[HISS] diamond cubic Si [Fd-3m], S on Si's site next to interstitial Cl, net spin 0 μB at charge +1 and 1 μB at charge 0 (remark: it has rearranged away from the named sites; one vibration describes it poorly; from an extrapolated curve; such values missed their lab check): dimensionless Huang–Rhys coupling constant S for the defect relaxing in charge state 0 from its charge +1 geometry = 26